DFT results

DFT-PBEsol predicts that a V_{Ir}^{0} center (site 2 of 3) in FeIr5 [Cmmm] (simulation box of 48 atoms) has a near-Fermi-level density of states (DOS, window half-width ≈ 0.4 eV) of 1.105 states/eV per atom, a DOS spin polarization near E_F of 2.82 %, a total magnetic moment per cell of 0.636 Bohr magnetons and a largest single-site spin moment (m_max) of 2.396 Bohr magnetons.
DFT-HSE06 predicts that a neutral Pd vacancy (site 4 of 5) in Pd14InSb [P4/mmm] (32-atom cell) has a near-Fermi-level density of states (DOS, window half-width ≈ 0.4 eV) of 0.737 states/eV per atom.